Computed values

When Cs2RbBiF6 (Fm-3m, No. 225) ((001) plane strained biaxially by -0.8%) is calculated with PET-OMat-S (machine-learned potential), the strain energy is 0.633 meV/atom and the mean in-plane stress σ∥ (positive = tensile) is -0.525 GPa.
We ran r²SCAN on CsHgSe (Cmcm, No. 63) and found that its mean atomic volume is 38.2 A^3/atom.
When Pt5Ni3 (Cmm2) (+2% biaxial strain in the (100) plane) is calculated with MEAM (force field), the strain energy is 11.02 meV/atom and the mean in-plane stress σ∥ (positive = tensile) is 6.381 GPa.
We ran WC on a 2D form of In2GaSe3 and found that its IP is 5.65 eV.
We ran MACE-MPA-0 (machine-learned potential) on iron arsenide (P6_3/mmc, No. 194) (remark: not the ground state; without LO-TO splitting) and found that its highest-frequency Γ mode without LO–TO splitting is 236 1/cm.
When BaSr2Nb3O9 (P-3m1, No. 164) is calculated with SevenNet-0 (machine-learned potential), the B0 is 171 GPa.
When SnPbSSe (R3m, No. 160) is calculated with GW (G0W0 from PBE) (remark: doubtful: the step to a band edge, which was taken from another method's bands, may not hold here), the theoretical band gap Eg is 0.00 eV.
When CdIn2SiO6 (I4/m, No. 87) is calculated with LDA, the mean atomic volume is 11.0 A^3/atom.